Simulation summary

According to r2SCAN meta-GGA, CuAg2O (C2/m) has a mean Ag–neighbor distance (2 nearest neighbors) of 2.358 angstrom and a mean Cu–neighbor distance (2 nearest neighbors) of 2.003 angstrom.
At the DFT (PBEsol) level, LiAg2Ga3O6 (C2/m) shows a mean Ag–neighbor distance (2 nearest neighbors) of 2.020 angstrom and a mean Li–neighbor distance (2 nearest neighbors) of 1.946 angstrom.
At the r2SCAN meta-GGA level, CsTlCuAgBr3Cl (P1) shows a mean Ag–neighbor distance (2 nearest neighbors) of 2.531 angstrom.
According to r2SCAN meta-GGA, Li4Ag3AuS4 (C2/m, no. 12) has a mean Ag–neighbor distance (2 nearest neighbors) of 2.402 angstrom and a mean Au–neighbor distance (2 nearest neighbors) of 2.335 angstrom.